With binary-encounter-Bethe (BEB) theory on G0W0 levels//ωB97X-D3(BJ), we obtain for gaseous AlH2(NH2) (name: amidodihydridoaluminium) (remark: not checked against measurements) a total ionization cross section at an incident electron energy of 100 eV of 6.38 Å², a total ionization cross section at an incident electron energy of 200 eV of 4.86 Å², a total ionization cross section at an incident electron energy of 500 eV of 2.76 Å² and a total ionization cross section at an incident electron energy of 1000 eV of 1.65 Å².
With binary-encounter-Bethe (BEB) theory on G0W0 levels//ωB97X-D3(BJ), we obtain for gaseous NiO2 (name: nickel dioxide) (remark: not checked against measurements; a ground state's spin is unsure) a total ionization cross section at an incident electron energy of 100 eV of 6.61 Å², a total ionization cross section at an incident electron energy of 200 eV of 6.11 Å², a total ionization cross section at an incident electron energy of 500 eV of 4.19 Å² and a total ionization cross section at an incident electron energy of 1000 eV of 2.73 Å².
Calculations on gaseous ZnCl(O2CH) (name: chloro(formato)zinc) with binary-encounter-Bethe (BEB) theory on G0W0 levels//ωB97X-D3(BJ) (remark: not checked against measurements) yield a total ionization cross section at an incident electron energy of 100 eV of 10.6 Å², a total ionization cross section at an incident electron energy of 200 eV of 9.27 Å², a total ionization cross section at an incident electron energy of 500 eV of 6.03 Å² and a total ionization cross section at an incident electron energy of 1000 eV of 3.85 Å².
Calculations on gaseous ZrCl4(NH3) (name: amminetetrachlorozirconium) with binary-encounter-Bethe (BEB) theory on G0W0 levels//ωB97X-D3(BJ) (remark: not checked against measurements) yield a total ionization cross section at an incident electron energy of 100 eV of 20.4 Å², a total ionization cross section at an incident electron energy of 200 eV of 15.8 Å², a total ionization cross section at an incident electron energy of 500 eV of 9.08 Å² and a total ionization cross section at an incident electron energy of 1000 eV of 5.46 Å².
With binary-encounter-Bethe (BEB) theory on G0W0 levels//ωB97X-D3(BJ), we obtain for gaseous CF3CH=CHF (name: (E)-1,3,3,3-tetrafluoropropene) (remark: not checked against measurements) a total ionization cross section at an incident electron energy of 100 eV of 10.1 Å², a total ionization cross section at an incident electron energy of 200 eV of 9.07 Å², a total ionization cross section at an incident electron energy of 500 eV of 5.90 Å² and a total ionization cross section at an incident electron energy of 1000 eV of 3.74 Å².
With binary-encounter-Bethe (BEB) theory on G0W0 levels//ωB97X-D3(BJ), we obtain for gaseous GeH2Et2 (name: diethylgermane) (remark: not checked against measurements) a total ionization cross section at an incident electron energy of 100 eV of 15.9 Å², a total ionization cross section at an incident electron energy of 200 eV of 12.2 Å², a total ionization cross section at an incident electron energy of 500 eV of 6.99 Å² and a total ionization cross section at an incident electron energy of 1000 eV of 4.19 Å².
With binary-encounter-Bethe (BEB) theory on G0W0 levels//ωB97X-D3(BJ), we obtain for gaseous TiCl4(OH2) (name: aquatetrachlorotitanium) (remark: not checked against measurements) a total ionization cross section at an incident electron energy of 100 eV of 18.9 Å², a total ionization cross section at an incident electron energy of 200 eV of 14.9 Å², a total ionization cross section at an incident electron energy of 500 eV of 8.69 Å² and a total ionization cross section at an incident electron energy of 1000 eV of 5.25 Å².
Calculations on gaseous CHF2I (name: difluoroiodomethane) with binary-encounter-Bethe (BEB) theory on G0W0 levels//ωB97X-D3(BJ) (remark: not checked against measurements) yield a total ionization cross section at an incident electron energy of 100 eV of 9.02 Å², a total ionization cross section at an incident electron energy of 200 eV of 7.37 Å², a total ionization cross section at an incident electron energy of 500 eV of 4.47 Å² and a total ionization cross section at an incident electron energy of 1000 eV of 2.76 Å².
Calculations on gaseous Mg(CF3)Cl (name: chloro(trifluoromethyl)magnesium) with binary-encounter-Bethe (BEB) theory on G0W0 levels//ωB97X-D3(BJ) (remark: not checked against measurements) yield a total ionization cross section at an incident electron energy of 100 eV of 10.7 Å², a total ionization cross section at an incident electron energy of 200 eV of 9.04 Å², a total ionization cross section at an incident electron energy of 500 eV of 5.61 Å² and a total ionization cross section at an incident electron energy of 1000 eV of 3.49 Å².
With binary-encounter-Bethe (BEB) theory on G0W0 levels//ωB97X-D3(BJ), we obtain for gaseous NbCl4(OtBu) (name: (tert-butoxo)tetrachloroniobium) (remark: not checked against measurements) a total ionization cross section at an incident electron energy of 100 eV of 30.0 Å², a total ionization cross section at an incident electron energy of 200 eV of 23.6 Å², a total ionization cross section at an incident electron energy of 500 eV of 13.7 Å² and a total ionization cross section at an incident electron energy of 1000 eV of 8.28 Å².